Calculations on an ordered monolayer of the alkyne C8H6 (R-C≡CH → RCC* + ½ H2, R = phenyl) on bare Cu(100) (4.51 molecules per nm², 2 per cell) with r2SCAN+rVV10 on rev-vdW-DF2 geometries (remark: this kind of calculation missed its lab check; such changes were mostly too negative) yield a change in work function on coating of -1.63 eV.
Calculations on an ordered monolayer of the sulfonic acid C10H5F17O3S (R-SO3H → RSO3* + ½ H2, R = 1H,1H,2H,2H-perfluorodecyl) on clean Mo(110) single-crystal surface (molecular coverage 2.38 nm⁻², 1 per periodic cell) with optB88-vdW on rev-vdW-DF2 geometries (remark: this kind of calculation missed its lab check; such changes were mostly too negative; noisy by about 0.05 eV) yield a change in work function on coating of -1.36 eV.